Computed values

According to r²SCAN, Os diffusion via vacancies in ZrSi₂ (#63) (Zr-site substitution with a V_Zr partner, c < a < b setting) (remark: this method missed its lab check; an upper bound) has an activation energy of diffusion at a fixed vacancy concentration of 3.45 eV.
According to RPBE//rev-vdW-DF2, the splitting of adsorbed HCO into adsorbed CH and one oxygen adatom on Si-terminated Mo₃Si(110) with silicon predeposited at an areal density of 17.7 atoms/nm² (slab cell with a surface area of 1.35 nm²) (remark: not checked against measurements; the surface itself rearranges; an adsorbed state may be short-lived; the search may have missed a lower arrangement of the layer) has a reaction energy (each species adsorbed separately) of -1.82 eV.
At the r²SCAN ΔSCF level, an O atom (of a hydroxyl; neighbours Ga at 1.94 Å (which has 5 O), In at 2.31 Å (6 O); H at 0.968 Å; 0.97 Å from the defect) at interstitial H (charge +1; as a hydroxyl; nearest metals Ga at 2.4 Å, Ga at 2.6 Å, In at 2.8 Å, In at 3.1 Å and Zn at 3.3 Å) in a-InGaZnO₄ at a low density of 5.24 g/cm³ (remark: a learned potential made the glass; includes a lasting rearrangement of the glass; without the cell's charged background, about 0.2 eV higher per unit of positive charge) shows a core-level O 1s binding-energy shift (relative to its element's mean in the defect-free film) of 1.36 eV.
At the HSE06 ΔSCF on r²SCAN geometries level, an O atom (of a hydroxyl; neighbours Ga at 1.85 Å (which has 4 O), Zn at 2.11 Å (5 O); H at 0.980 Å; 0.98 Å from the defect) at interstitial H (charge -1; as a hydroxyl; nearest metals Ga at 2.3 Å, Zn at 2.5 Å, Zn at 2.8 Å, Ga at 2.9 Å and In at 2.9 Å) in amorphous InGaZnO_x (In/Ga/Zn molar ratio 2/3/1) (remark: a learned potential made the glass; it may ionize in a larger cell; metals trap two of the electrons, and in HSE06 such forms are almost never as stable as charge +1; without the cell's charged background, about 0.2 eV higher per unit of positive charge) shows a core-level O 1s binding-energy shift (relative to its element's mean in the defect-free film) of 1.20 eV.
According to HSE06-D3(BJ)//r²SCAN+rVV10, the reaction ZnEt2 → ZnEt* + Et* (dissociative adsorption) on monolayer MoS2, with one top S in 16 missing (in-plane supercell area 1.40 nm²) (remark: r2SCAN+rVV10 missed its lab check on barriers; a structure isn't fully relaxed) has a reverse barrier of 0.07 eV.
At the rev-vdW-DF2 level, diffusion of the interstitial O along the coincidence interface of Pnma NiSi(010) with two sheets of graphene (lattice-matched at 4:21 surface cells with a 12.6° twist, mismatch strain of 2.4% and 1% taken up by graphene) (remark: the same calculation in r2SCAN missed its lab check; an idealized interface; some host atoms leave their sites in the lowest form) shows a migration barrier in the easiest direction minus the bulk's of 1.28 eV and a migration barrier in the easiest direction minus the bulk's, plus the segregation energy of -2.00 eV.
According to LDA, rock-salt BaO with 1 Mg for Ba in 16 formula units (stress-free, space group R3m, pseudocubic axes a ≤ b ≤ c) (remark: not checked against measurements) has a lattice constant a of 5.408 Å, a lattice constant b of 5.408 Å, a lattice constant c of 5.408 Å, a volume per formula unit of 39.53 Å³ and a largest deviation of a cell angle from 90° of 0.2 degrees.
According to transition-state theory on PBEsol with r²SCAN+rVV10's prefactor, a single Zr atom adsorbed on monolayer 1T-ZrS₂ (remark: the same calculation in r2SCAN+rVV10 missed its lab check on barriers) has a rate per path of hopping in the easiest direction (25 °C) of 1.5e-05 s⁻¹, a rate per path of hopping in the easiest direction (100 °C) of 0.047 s⁻¹, a rate per path of hopping in the easiest direction (250 °C) of 470 s⁻¹ and a rate per path of hopping in the easiest direction (400 °C) of 77000 s⁻¹.
At the r²SCAN level, an O atom (neighbours Ga at 1.94 Å (which has 4 O), Zn at 2.05 Å (4 O), In at 2.11 Å (6 O); 2.52 Å from the defect) at an O vacancy holding one H (charge 0; as H on metal; the missing O was bonded to 2 In and 1 Ga; nearest metals Ga at 1.6 Å, In at 1.7 Å, Ga at 3.3 Å, In at 3.4 Å and Zn at 3.5 Å) in amorphous In-Ga-Zn oxide (In:Ga:Zn = 2:1:2) (remark: not checked against measurements; a learned potential made the glass; it may ionize in a larger cell; this form is never the stable one in HSE06) shows an isotropic ¹⁷O hyperfine coupling of -45.3 MHz, a principal ¹⁷O hyperfine value (smallest in size) of -33.9 MHz, a principal ¹⁷O hyperfine value (middle in size) of -34.3 MHz and a principal ¹⁷O hyperfine value (largest in size) of -67.8 MHz.
According to rev-vdW-DF2, an ordered monolayer of the phosphonic acid C10H6F17O3P (R-PO(OH)2 → RPO3H* + H*, R = 1H,1H,2H,2H-perfluorodecyl, H* on a surface anion) on bare tetragonal SrTiO3(001), TiO2-ended (1.65 molecules per nm², 1 per cell) (remark: not checked against measurements) has a reaction energy per molecule (from the uncoated surface and the gas, negative if favourable) of -3.73 eV and a reaction energy per area (from the uncoated surface and the gas, negative if favourable) of -6.2 eV/nm².
According to transition-state theory on PBEsol, a single manganese adatom at an A-type step, with its square microfacet, on Pt(111) (remark: the same calculation in r2SCAN+rVV10 missed its lab check on barriers) has a rate per path of descending the step by a hop (25 °C) of 380000 s⁻¹, a rate per path of descending the step by a hop (100 °C) of 8.9e+06 s⁻¹, a rate per path of descending the step by a hop (250 °C) of 3.2e+08 s⁻¹ and a rate per path of descending the step by a hop (400 °C) of 2.4e+09 s⁻¹.
According to rev-vdW-DF2//r²SCAN+rVV10, the ligand transfer F* + Al(CH3)2(OCH3) → OCH3* + AlF(CH3)2, which hands OCH3 to a top Si atom (originally bonded to 3 O and 1 F) on (101) surface of α-cristobalite SiO₂ with 4.9 F/nm² (1.63 nm² slab cell) (remark: r2SCAN+rVV10 missed its lab check on barriers; no saddle was found) has an activation barrier (from the adsorbed state) of 0.67 eV and an overall barrier (largest rise from any state to a later one, desorption included) of 0.67 eV.